DFT results

With LAK on r²SCAN geometries, we obtain for an O atom (of a hydroxyl; neighbours In at 2.17 Å (which has 5 O), In at 2.30 Å (6 O), In at 2.52 Å (6 O); H at 0.992 Å; 0.99 Å from the defect) at interstitial H (charge -1; as a hydroxyl; nearest metals In at 2.6 Å, Ga at 2.7 Å, In at 2.8 Å, In at 2.9 Å and In at 2.9 Å) in non-crystalline In–Ga–Zn oxide with [In]:[Ga]:[Zn] = 2:2:1 (remark: such values missed their lab check; a learned potential made the glass; the structure isn't a minimum in HSE06; metals trap two of the electrons, and in HSE06 such forms are almost never as stable as charge +1; includes a lasting rearrangement of the glass) a quadrupole coupling C_Q of ¹⁷O of -4.40 MHz and a field-gradient asymmetry η of 0.76.